Pb4MgS3Se2 (space group I4mm), +3% shear strain between [100] and [001]; DFT-HSE06 (remark: doubtful: the cells may differ in a second way, such as a distortion that only some of them made, so their differences needn't come from the stated change); mean distance to the nearest neighbour 2.740 Å; shortest distance from Pb to its first shell of neighbours 2.794 Å; longest distance from Pb to its first shell of neighbours 3.393 Å
Cu2 Se6 Te1 (space group P-31m, trigonal); DFT-HSE06; volume 20.4 Å³ per atom
Fe4 Mo1 Ta1 (space group P-3m1, trigonal), +1.2% biaxial strain in the (0001) plane; DFT-r2SCAN; density of states within about 0.4 eV of the Fermi level 0.947 states/eV per atom; spin polarisation near the Fermi level 0.85 %; largest spin moment on one atom 2.407 μB
C26H10F4S4 (space group P2_1/c, monoclinic), at 0.5 GPa; r²SCAN+rVV10; computed smallest direct gap 2.198 eV
sodium niobate (space group Pm-3m, cubic); WC; lowest optical phonon at the zone centre (negative if imaginary) -167.7 cm⁻¹
Al3 Cu5 Ni4 (space group P3m1, trigonal); DFT-PBEsol; volume 11.5 Å³ per atom
C11H24Cl6In2Te2 (space group P-1, triclinic); HSE06+D3; computed band gap 4.62 eV
Eu2AgAuAs2 (space group P-6m2), +2% uniaxial strain along [1-100]; DFT-PBEsol; lattice constant a 4.501 Å; lattice constant c 7.786 Å; density 9.344 g/cm³; mean distance to the nearest neighbour 2.786 Å; shortest distance from Eu to its first shell of neighbours 3.208 Å; longest distance from Eu to its first shell of neighbours 3.283 Å